First-principles data

1. tetragonal ZrF4 (zirconium tetrafluoride) in I4_1/amd: r2SCAN+rVV10 theoretical electronic band gap 6.5 eV
2. orthorhombic TlBaF5 in P2_12_12_1: evGW0 theoretical electronic band gap 6.0 eV
3. triclinic PbIrO4 in P1: DFT-HSE06 theoretical electronic band gap 0.0 eV
4. triclinic Hf2Sn4Ta2O13 in P1: DFT-r2SCAN theoretical electronic band gap 1.8 eV
5. rhombohedral AgTaSb2S6 in R-3m: r2SCAN+rVV10 theoretical electronic band gap 0.1 eV
6. Gd5Ru2O12 in C2/m: DFT-HSE06 theoretical electronic band gap 2.1 eV
7. monoclinic BaLaMoReO6 in C2/m: DFT-HSE06 theoretical electronic band gap 2.2 eV
8. monoclinic Li2MgCdHfO5 in C2: DFT-HSE06 theoretical electronic band gap 4.9 eV
9. Sr2MgIrO6 in I4/m: DFT-HSE06 theoretical electronic band gap 1.6 eV
10. triclinic CaCuMgVSe4 in P-1: DFT-r2SCAN theoretical electronic band gap 0.0 eV
11. monoclinic Ag4ZnS3 in P2_1: r2SCAN+rVV10 theoretical electronic band gap 0.8 eV
12. orthorhombic Cu2Te (copper(I) telluride) in Pbcm, no spin: r2SCAN+rVV10 theoretical electronic band gap 0.0 eV; vs lab value: Cu2Te (hexagonal): band gap = 1.1 eV (300 K, direct, uncertain)